Simulation summary

compound; space group; system; method; remark; result
Mg5In; C2/m; Ca substituting for Mg (site 3 of 3), 1 in 45; r²SCAN+D3(BJ)-ATM; doubtful; electronic density of states near the Fermi level (within about 0.4 eV) 0.369 states/eV per atom
VNi₃; Pmmn, No. 59; (1 0 0) surface, 8.1 Å thick; HSE12s; -; work function Φ 4.75 eV